Calculated properties

With r²SCAN+rVV10, we obtain for the etch step PF3(g) → F (on 1 Ti) + PF2 (on 1 O and 1 Ti) (PF3 breaking its P-F bond) on clean TiO₂ anatase (101) (cell area 1.16 nm²) a ZPE(TS) − ZPE(adsorbed reactant) of -0.01 eV, a vibrational zero-point correction to the saddle-point energy relative to the infinitely separated reactants of 0.00 eV, a change in zero-point energy upon adsorption, before reaction of 0.01 eV and a ΔZPE_rxn (separated reactants → product) of 0.02 eV.

With r²SCAN+rVV10, we obtain for the reaction Et* + H* → C2H6 (ligand's removal by adsorbed hydrogen; following C2H6 → Et* + H*) on clean (111) surface of Rh (0.99 nm² supercell) (remark: r2SCAN+rVV10's magnetism here may be an artefact) a zero-point energy correction to the activation energy of 0.02 eV and a ZPE(separated products) − ZPE(initial state) of 0.18 eV.

With r²SCAN+rVV10, we obtain for the reaction PH2C(CH3)3(g) → PHC(CH3)3* + H* (dissociative adsorption) at neighbouring atoms of two dimers in one row (bare Si and bare Si) on clean Si(001)-(2×1) surface (2.36 nm² supercell) a zero-point correction to E_a from the adsorbed state of -0.12 eV, a ZPE contribution to the saddle-point energy relative to the separated reactants of -0.08 eV and a change in zero-point energy on adsorption, before reaction of 0.04 eV.

Calculations on the ligand transfer F* + SiCl2(CH3)2 → Cl* + SiFCl(CH3)2, which hands Cl to a top Al atom (originally bonded to 3 O and 3 F) on fluorinated α-Al₂O₃(0001) with 15.3 F/nm² (1.37 nm² supercell) with r²SCAN+rVV10 yield a zero-point vibrational energy correction to the barrier from the adsorbed state of -0.06 eV, a change in zero-point energy from the separated reactants to the transition state of -0.06 eV and a ZPVE correction to the adsorption energy before reaction of 0 eV.

Calculations on the etch step *NH + HBr(g) → Br (on 1 Si) + *NH-H (HBr splitting its H-Br bond; once the site has reacted with 1 HBr) on uncovered (0001) surface of beta-phase Si₃N₄ (cell area 1.50 nm²) with r²SCAN+rVV10 (remark: the surface is metastable, as it has a lower form) yield a ZPE(TS) − ZPE(adsorbed reactant) of -0.01 eV, a vibrational zero-point correction to the saddle-point energy relative to the infinitely separated reactants of 0.04 eV, a change in zero-point energy upon adsorption, before reaction of 0.05 eV and a ΔZPE_rxn (separated reactants → product) of 0.19 eV.

With r²SCAN+rVV10, we obtain for the reaction Hf(NMe2)3* → Hf(NMe2)2* + NMe2* (further dissociation; following Hf(NMe2)4 → Hf(NMe2)3* + NMe2*; the grafted Hf is bonded to three Ge of the surface) on adsorbate-free Ge(100) reconstructed p(2×2) with buckled dimers (1.28 nm² supercell) a zero-point correction to the activation barrier (from an intermediate) of -0.02 eV and a zero-point correction to ΔE_rxn of -0.02 eV.

With r²SCAN+rVV10, we obtain for the reaction O-H* + O-SiMe2(NMe2)* → (O)2SiMe2* + HNMe2 (later ligand exchange; following O-H* + SiMe2(NMe2)2 → O-SiMe2(NMe2)* + HNMe2; the grafted Si is bonded to one O of the surface) on amorphous SiO2 with 4.1 OH per nm² (1.45 nm² cell) (remark: one patch of a glass that a learned potential made) a zero-point energy correction to the activation energy of 0.04 eV and a ZPE(separated products) − ZPE(initial state) of 0.04 eV.

With r²SCAN+rVV10, we obtain for the reaction Si2H6(g) → Si2H5* + H* (dissociative adsorption) at the two atoms of one dimer (bare Ge and bare Ge) on clean Si(001)-(2×1) surface (2.36 nm² supercell) a zero-point correction to E_a from the adsorbed state of -0.03 eV, a ZPE contribution to the saddle-point energy relative to the separated reactants of -0.01 eV, a change in zero-point energy on adsorption, before reaction of 0.02 eV and a change in zero-point energy from the separated reactants to the product of 0.02 eV.

Calculations on the etch step CH3F(g) → CH3 (on 1 O) + F (on 1 Hf) (CH3F breaking its C-F bond) on clean a-HfO₂ (1.19 nm² supercell) with r²SCAN+rVV10 (remark: one patch of a glass that a learned potential made) yield a zero-point vibrational energy correction to the barrier from the adsorbed state of -0.06 eV, a change in zero-point energy from the separated reactants to the transition state of 0.00 eV, a ZPVE correction to the adsorption energy before reaction of 0.06 eV and a ΔE_ZPE for the reaction, from isolated reactants to product of 0.05 eV.

Calculations on the reaction In(CH3)3(g) + H* → In(CH3)2* + CH4(g) (exchange with a surface group; the molecule's C atom bonds to the surface group's H atom, and the rest of the molecule stays on the surface) at a surface N adatom on H-covered InN(0001) with a 2×2 N-adatom reconstruction (1.30 nm² supercell) with r²SCAN+rVV10 yield a zero-point correction to E_a from the adsorbed state of -0.09 eV, a ZPE contribution to the saddle-point energy relative to the separated reactants of -0.09 eV, a change in zero-point energy on adsorption, before reaction of 0.00 eV and a change in the reaction energy on including ZPE, for separated reactants going to separated products of 0.00 eV.

With r²SCAN+rVV10, we obtain for the reaction N-H* + HfCl4 → N-HfCl3* + HCl (first ligand exchange) on NH₂- and H-covered GaN(101̄0), each outermost Ga bearing one NH₂ and each outermost N one H (0.99 nm² supercell) a zero-point correction to E_a from the adsorbed state of -0.04 eV, a ZPE contribution to the saddle-point energy relative to the separated reactants of 0.02 eV, a change in zero-point energy on adsorption, before reaction of 0.06 eV and a change in the reaction energy on including ZPE, for separated reactants going to separated products of -0.14 eV.

Calculations on the reaction PH3(g) → PH2* + H* (dissociative adsorption; PH2 goes to the Si atom and H to the C atom) at an atom of a step's edge and a top atom bonded to it (bare Si and bare C) on otherwise H-covered 4H-SiC(000-1) with bilayer steps (2.62 nm² cell) with r²SCAN+rVV10 yield a zero-point correction to E_a from the adsorbed state of -0.11 eV, a ZPE contribution to the saddle-point energy relative to the separated reactants of -0.01 eV, a change in zero-point energy on adsorption, before reaction of 0.10 eV and a change in zero-point energy from the separated reactants to the product of 0.14 eV.

With r²SCAN+rVV10, we obtain for the etch step *RuF4 + *F → RuF5(g) (the Ru is an adatom, and takes F from the terrace) on Ru(0001) with 8.9×10¹⁴ cm⁻² F adsorbed on the terrace (1.01 nm² supercell) a ΔZPE‡ (relative to the start of the reaction path) of -0.02 eV.

With r²SCAN+rVV10, we obtain for the reaction SiH2Cl2(g) → SiH2Cl* + Cl* (dissociative adsorption; SiH2Cl goes to the Si atom and Cl to the Sb atom) at the two atoms of one dimer (bare Si and bare Sb) on otherwise H-covered Si(001)-2×1 (2.36 nm² cell) (remark: other bonds change too; the surface rearranged as it relaxed) a zero-point contribution to the forward activation energy, from the start of the path of -0.05 eV, a ZPE contribution to the saddle-point energy relative to the separated reactants of -0.04 eV and a change in zero-point energy from the separated reactants to the product of -0.01 eV.

Calculations on the ligand transfer F* + AlCl(CH3)2 → CH3* + AlFCl(CH3), which hands CH3 to a top Zn atom (originally bonded to 5 F) on (110) ZnF₂ surface (1.65 nm² supercell) with r²SCAN+rVV10 yield a zero-point vibrational energy correction to the barrier from the adsorbed state of -0.01 eV, a change in zero-point energy from the separated reactants to the transition state of 0.00 eV, a ZPVE correction to the adsorption energy before reaction of 0.02 eV and a zero-point correction to ΔE_r, non-interacting reactants to non-interacting products of 0.01 eV.

Calculations on the reaction PH2C(CH3)3(g) → PHC(CH3)3* + H* (dissociative adsorption) at the two atoms of one dimer (bare As and bare As) on clean GaAs(001)-c(4×4)β surface (site: central dimer of a block, cell area: 1.28 nm²) with r²SCAN+rVV10 yield a zero-point correction to E_a from the adsorbed state of -0.10 eV, a ZPE contribution to the saddle-point energy relative to the separated reactants of -0.09 eV and a change in zero-point energy on adsorption, before reaction of 0.00 eV.

Calculations on the etch step *NbOCl2 + *Cl → NbOCl3(g) (the Nb is an adatom, and takes Cl from the terrace) on Nb(110) with 3.3×10¹⁴ cm⁻² Cl adsorbed on the terrace (1.23 nm² supercell) with r²SCAN+rVV10 (remark: the saddle may be that of another motion) yield a ΔZPE‡ (relative to the start of the reaction path) of -0.01 eV.

With r²SCAN+rVV10, we obtain for the ligand transfer F* + In(CH3)3 → CH3* + InF(CH3)2, which hands CH3 to a top Zn atom (originally bonded to 4 F and 1 O) on fluorinated wurtzite ZnO(101̄0) with 11.9 F/nm² (1.34 nm² supercell) (remark: the surface is metastable, as it has a lower form) a zero-point vibrational energy correction to the barrier from the adsorbed state of -0.02 eV, a change in zero-point energy from the separated reactants to the transition state of 0.00 eV, a ZPVE correction to the adsorption energy before reaction of 0.02 eV and a zero-point correction to ΔE_r, non-interacting reactants to non-interacting products of 0.00 eV.

With r²SCAN+rVV10, we obtain for the etch step *AlF + *N + HF(g) + H2O(g) → *AlF-F + *N-H + H2O(g) (HF splitting its H-F bond over AlF and N, with H2O as the proton's relay) on AlN(0001), with three F for every four top Al atoms (starting coordination of one N at the site: 4 Al at 1.91, 1.93, 1.94, 1.95 Å, A_cell = 1.00 nm²) (remark: other bonds change too; the polar slab has an unscreened field; the saddle covers only a later part of the step) a ZPE(TS) − ZPE(adsorbed reactant) of -0.07 eV and a vibrational zero-point correction to the saddle-point energy relative to the infinitely separated reactants of 0.14 eV.

Calculations on the etch step *In + *OH + HF(g) → *In-F + H2O(g) (HF turning OH into H2O, with its F going to In; once the site has reacted with 1 HF) on clean a-InGaZnO₄ (1.16 nm² supercell) with r²SCAN+rVV10 (remark: one patch of a glass that a learned potential made) yield a zero-point vibrational energy correction to the barrier from the adsorbed state of -0.05 eV, a change in zero-point energy from the separated reactants to the transition state of 0.03 eV, a ZPVE correction to the adsorption energy before reaction of 0.08 eV and a zero-point correction to ΔE_r, non-interacting reactants to non-interacting products of 0.00 eV.